crystal  system  method  remark  shift of the top interface's electron barrier from the stoichiometric interface's [eV]
short-circuited metal-ferroelectric-metal capacitor of P4mm PbTiO$_3$(001) with RuO$_2$-terminated SrRuO$_3$(001) as the metal  17 cation planes thick, ending in PbO, cubic perovskite SrRuO3 strained to fit the film, abrupt single-domain model, with Sr in place of all the outermost cations at its top interface, polarized toward the top interface  RPBE on r²SCAN+rVV10 geometries  not checked against measurements; carriers spilled into the film in r2SCAN+rVV10, so barriers and fields reflect a pinned band edge, not the interface; a band edge is near the Fermi level in r2SCAN+rVV10, so carriers may spill into the film in the reference capacitor  -0.21
a shorted capacitor of polar (Pca21) Hf0.5Zr0.5O2 (001) between W(110) electrodes  8 cation planes thick, ordered alloy, bcc W strained to fit the film, abrupt single-domain model, polarization counted from cubic fluorite, with 1/2 O added for each outermost cation at its top interface, polarized away from the top interface  PBEsol on r²SCAN+rVV10 geometries  not checked against measurements  0.05
Ru/o-Hf$_{0.5}$Zr$_{0.5}$O$_2$/Ru stack in short circuit ((111)-oriented Pca2_1 film, (0001)-oriented metal)  6 cation planes thick, ordered alloy, hcp Ru strained to fit the film, abrupt single-domain model, polarization counted from cubic fluorite, with Y in place of all the outermost cations and 1/2 O removed for each outermost cation at its top interface, polarized away from the top interface  r²SCAN+rVV10  not checked against measurements  0.72
Mo/o-Hf$_{0.5}$Zr$_{0.5}$O$_2$/Mo stack in short circuit ((001)-oriented Pca2_1 film, (110)-oriented metal)  8-cation-layer ordered-alloy film, bcc-Mo electrodes strained to the film lattice, monodomain, sharp interfaces, P relative to cubic fluorite, topmost cation layer fully substituted with Al, 1/2 O vacancies at the top interface per cation in that layer, P pointing toward the top electrode  TASK on r²SCAN+rVV10 geometries  not checked against measurements  -0.56